Simulation summary

## rhombohedral F6MnW in R-3, no. 148
DFT-PBE results
magnetic moment per atom: 0.38 μB/atom

## rock salt MnO in Fm-3m, no. 225
HSE03 results
remark: not the ground state
magnetic moment per atom: 2.50 μB/atom

## tetragonal O3PbV, +1.5% biaxial strain in the (001) plane
DFT (r2SCAN) results
magnetic moment per atom: 0.00 μB/atom

## VSe2, sheet
DFT-PBE results
remark: doubtful
magnetic moment per atom: 0.24 μB/atom